Computed values

Compound; Space group; Case; Functional; Remark; Result
MgCd3Se4; R3m; -; PBEsol; -; "frequency of the lowest Γ-point optical mode (negative values denote imaginary frequencies) 27.56 cm⁻¹; lattice thermal conductivity (κ_xx + κ_yy + κ_zz)/3 at 300 K 5.728 W/mK; κ_ph(300 K) perpendicular to the c axis 6.389 W/mK; κ_l,avg (300 K, no isotope scattering) 5.865 W/mK"
RbZn2AlS4; I-42m; -; TM; -; m_e* 0.21 m_0
Fe5Co; P-62m; -; EAM (force field); -; cell volume per atom 11.6 Å^3/atom
AgAsO3; R-3; -; r2SCAN; -; E_form -1.03 eV per atom
Lu3Al; Pm-3m; -; PBEsol; -; "c44 50.70 GPa; ν_H 0.207; speed of sound (longitudinal, polycrystalline) 3.507 km s⁻¹; polycrystalline transverse sound velocity 2.132 km s⁻¹; θ_D from elastic constants 243.5 K"
Rh3Al5; Cmm2; -; PBEsol+DMFT; -; "max. long-lived d moment (PM state) 0.037 μB; largest instantaneous d-shell magnetic moment 1.127 μB; quasiparticle mass enhancement 1.055"
ZrTiPt; Imma; -; HSE06; -; D(E) averaged from about 0.2 eV below to about 0.2 eV above E_F 0.547 states/eV per atom
NiNO2F6; Cmmm; external pressure of 1.5 GPa; rVV10; without LO-TO splitting; highest optical phonon frequency at Γ 2307 cm⁻¹